Calculated properties

Q: What does harmonic transition-state theory on RPBE//rev-vdW-DF2 give for the reaction SiH4* + Cl* → SiH3* + HCl* on Si-terminated MnP-type RhSi(011) (axes b < a < c) precovered with 8.8 Cl per nm² (1.58 nm² cell) (remark: DFT didn't follow the whole path)?
A: The log10 of the forward rate constant in s⁻¹ (200 °C, per site at unit coverages) is -5.3, the log10 of the forward rate constant in s⁻¹ (300 °C, per site at unit coverages) is -2.5, the log10 of the forward rate constant in s⁻¹ (400 °C, per site at unit coverages) is -0.6 and the log10 of the backward rate constant in s⁻¹ (300 °C, per site at unit coverages) is 1.1.

Task: estimate the harmonic transition-state theory on r2SCAN+rVV10//rev-vdW-DF2 result for the reaction BH3* → BH2* + H* on Ru(0001) precovered with 6.9 Cl per nm² (1.02 nm² cell) (remark: the same calculation in rev-vdW-DF2 missed its lab check on clean surfaces' barriers; the saddle has no imaginary mode on a rigid slab; the saddle is mainly another motion than the bond's breaking).
Answer: log10 of the forward rate constant in s⁻¹ (200 °C) 11.7, log10 of the forward rate constant in s⁻¹ (300 °C) 11.9, log10 of the forward rate constant in s⁻¹ (400 °C) 12.1 and log10 of the backward rate constant in s⁻¹ (300 °C, per site at unit coverages) 7.9